First-principles data

r²SCANh predicts that Pb2TiO4 (P4_2/mbc) has a theoretical smallest direct gap of 2.89 eV, a theoretical band gap including spin-orbit coupling of 2.65 eV, a density of 7.74 g/cc and a signed distance to the hull of all other phases (positive above) of 15 meV per atom.

r2SCAN predicts that Li2CuGe (F-43m) has a shear modulus G of 48 GPa and a Young's modulus of 116 GPa.

r²SCAN+U gives LaRhWO6 (C2/m) a theoretical smallest direct gap of 1.69 eV.

the Bethe-Salpeter equation for an X-ray absorption spectrum (on r²SCAN's bands) gives Li4(O2)F2 (P63/mmc) an O K-edge XANES first-peak cross section (BSE) of 5.71 Mb.

HSE06 predicts that Ba2InTaO6 (Fm-3m) (temperature: 300) has a κL along c at 300 K (HSE06, phonon BTE) of 5.80 W/m·K.

HSE06 predicts that MnGa2GeN4 (Pmn2_1) has a theoretical band gap of 2.63 eV.

r2SCAN predicts that a (10-12)-oriented surface of Ti4GeB4N (P6_3/mmc) has a WF of 4.01 eV.

r²SCAN+rVV10 gives Cd2Sn2SbP3 (C2) a V/N of 27.3 Å³ per atom.

r2SCAN gives Ti2CO (R-3m) (spin-orbit: if heavy) a logarithmic average phonon frequency ω_log in r2SCAN, including any spin-orbit correction of 36.1 meV, a clean-limit λL (r2SCAN, SOC-corrected where applicable) of 41 nm, a ξ_clean (r²SCAN, incl. spin-orbit coupling correction, if any) of 422 nm, a relative spread of the superconducting gap over the Fermi surface (r2SCAN, with any SOC correction) of 58 %, an electron–phonon coupling constant times mean square phonon energy (r2SCAN, including any spin–orbit correction) of 811 meV² and a μ₀H_c(0 K) of 15 mT.

r2SCAN gives the (111) surface of CdZnP4 (C2) (remark: may be polar) a γ_surf of 0.63 J/m^2.

r²SCAN+rVV10 predicts that TiO(SeO3) (P2_12_12_1) has a density of 4.09 g/cc and a cohesive energy per atom of 5.24 eV atom⁻¹.

strained cells' levels (r²SCAN, without spin-orbit coupling) predicts that CdSb2I2 (R-3m) (temperature: 900, bands: hse06, carriers: electrons, doping: 19) has a CBM deformation potential E_def of 1.4 eV.

r2SCAN predicts that a (100)-oriented surface of CuNi3O6 (Cmmm) has a γ_surf of 1.48 J/m^2.

HSE06 gives Cu2AgSnP7 (P2_1) a theoretical band gap of 1.18 eV.

Boltzmann equation in r²SCAN gives As2O5 (P41212) a relative coherence contribution to the lattice thermal conductivity at 300 K (r2SCAN) of 9.00 %, a r2SCAN Boltzmann-transport lattice thermal conductivity anisotropy (highest/lowest direction) at 300 K of 2.84, a lattice contribution to the thermal conductivity along the least conducting axis at 300 K, calculated by solving the BTE with the r²SCAN functional of 3.05 W/m·K, an average frequency-normalised phonon broadening at 300 K at the r2SCAN level of 2.0 % and a mean κ_lat at T = 300 K obtained by solving the phonon Boltzmann equation with r2SCAN force constants of 4.92 W/m·K.

Meep, on r²SCAN with the gap of HSE06 predicts that Ni2MnS3 (P6_3/mmc) has a polarization extinction ratio (PER) of the wire grid at 193 nm of 37.0 dB and an optical transmission through the wire-grid polarizer (WGP) at 193 nm of 25 %.